{"formula": "low-cristobalite SiO₂(101) (single-silanol coverage: 4.9 nm⁻²)", "case": "band of the antisymmetric Si-O stretch of O bonded to C and Si (mixed with the skeletal bend at Si bonded to C and three O; 2 modes per cell) at the reacting site after the step O-H* + Si(nPr)(OMe)3 → O-Si(nPr)(OMe)2* + MeOH, 1.6 nm² surface cell", "xc": "PBEsol", "remark": "not checked against measurements; the product may have lower forms", "out-of-plane IR intensity per cell [km/mol]": 8.5}